Simulation summary

HSE06 gives Ni on La's site in hexagonal La2O3 in P-3m1 (charge -1, spin 1, about C3v symmetry, nucleus: La with 7 O at 2.33 to 2.80 Å, 3.32 Å from the atom with the most spin, mean of 3 alike) (remark: hardly checked against measurements for such a metal; the isotropic part lacks core polarization) a ¹³⁹La isotropic hyperfine coupling constant of -1.19 MHz and a ¹³⁹La dipolar hyperfine term A_dip (A∥ = A_iso + 2A_dip) of 0.22 MHz.